Computed values

crystal & symmetry & theory & elastic shear modulus [GPa] & Young's modulus E [GPa] & experimental value \\
\hline
CsRb$_{2}$Cu$_{3}$As$_{2}$O$_{8}$ & R$\bar{3}$m & r2SCAN & 14 & 35 & - \\
tantalum gallium arsenide (TaGaAs) & P4/nmm & r2SCAN & 88 & 223 & - \\
Fe-Co-Zn compound Fe$_{3}$Co$_{4}$Zn & P4/mmm & r2SCAN & 109 & 275 & - \\
ZnMnN2 & P1 & r2SCAN & 52 & 140 & - \\
titanium vanadium tin carbide (Ti$_{2}$VSn$_{2}$C$_{2}$) & P$\bar{3}$m1 & r2SCAN & 71 & 180 & - \\
molybdenum arsenide (Mo$_{5}$As$_{4}$) & I4/m & r2SCAN & 90 & 229 & - \\
Ca3SiO5 & P4/nmm & r2SCAN & 58 & 149 & Ca3SiO5 (phase not stated): Young's modulus = 135 GPa \\
Na-Sc-Bi compound NaScBi & I4/mmm & r2SCAN+rVV10 & 16 & 41 & - \\
sodium yttrium manganese oxide (NaYMnO$_{4}$) & Pbcm & r2SCAN & 63 & 161 & - \\
Zn7In2As2Se7 & F222 & r2SCAN & 29 & 75 & - \\
PdHf8Ge4Te8 & R3m & r2SCAN & 20 & 51 & - \\
Ni8IrAl8Si2 & R3m & r2SCAN & 82 & 213 & - \\
Ru-Ir compound Ru$_{13}$Ir$_{14}$ & Fm$\bar{3}$m & r2SCAN & 234 & 576 & - \\
Pt-Ag compound Pt$_{3}$Ag & R$\bar{3}$m & r2SCAN & 56 & 154 & - \\
titanium cobalt germanide (TiCoGe) & F$\bar{4}$3m & r2SCAN & 64 & 170 & - \\
LaWN3 & C2/c & LDA & 39 & 102 & - \\
thallium vanadium oxide (Tl$_{4}$V$_{2}$O$_{7}$) & P$\bar{3}$m1 & r2SCAN & 14 & 38 & - \\
cesium cadmium hafnium sulfide (Cs$_{2}$CdHfS$_{4}$) & Fddd & r2SCAN+rVV10 & 7 & 18 & - \\
lithium indium nitride (Li$_{3}$In$_{17}$N$_{18}$) & Cm & r2SCAN & 56 & 147 & - \\
Sr-Ca-Rh-Pd compound Sr$_{3}$Ca$_{3}$RhPd$_{2}$ & P$\bar{6}$2m & r2SCAN & 17 & 45 & - \\
2H-AuAlO2 & P63/mmc & r2SCAN+rVV10 & 78 & 206 & - \\
hafnium mercury boride (HfHgB) & P$\bar{3}$m1 & r2SCAN+rVV10 & 65 & 168 & - \\
strontium iridium silicide (SrIr$_{2}$Si$_{2}$) & I4/mmm & r2SCAN & 92 & 218 & - \\
Y-Hf-Ru compound YHfRu$_{2}$ & P4/mmm & r2SCAN & 75 & 194 & - \\